Computed values

Crystal & System & Method & Remark & Oxygen-17 quadrupolar coupling C_Q [MHz] \\
\hline
amorphous InGaZnO4 of low density (4.75 g/cm³) & O atom (bonded to 4 In at 2.12 to 2.38 Å), defect-free, quenched sample 2 & LAK on r2SCAN geometries & such values missed their lab check; a learned potential made the glass & 2.35 \\